| formula | case | method | remark | log10 θeq of the intact molecule at 250 °C, neglecting reactions |
|---|---|---|---|---|
| W (110), bare | 1-octanethiol adsorbed, 1.48 nm² cell, gas at 10 Pa | transition-state theory on optB88-vdW//r2SCAN+rVV10 | not checked against measurements | 0.0 |
| methylated amorphous SiO2 (a model of SiOCH), with 2.8 Si-CH3 and 1.4 OH per nm² | triisobutylaluminium adsorbed, 1.45 nm² cell, gas at 10 Pa | transition-state theory on HSE06-D3(BJ)//r2SCAN+rVV10 | not checked against measurements; crowded by its periodic images; one patch of a glass that a learned potential made; the slab may have a lower form | -3.3 |